## Ba2Sc2O5 in Cm, N substituting for O (4-fold site), 1 in 20
SevenNet-0 (machine-learned potential) results
substitution energy: 5.00 eV

## Zn4Pt3Rh in P4/mmm, No. 123, substitutional Mg on the Zn site, 1 in 16
DFT (r2SCAN) results
substitution energy: -0.51 eV

## hcp Mg in P63/mmc, Sn substituting for Mg, 1 in 36
DFT (r2SCAN) results
remark: doubtful
substitution energy: -0.39 eV

## chalcopyrite copper gallium sulfide, substitutional Na on the Ga site, 1 in 8
DFT (r2SCAN) results
substitution energy: 1.06 eV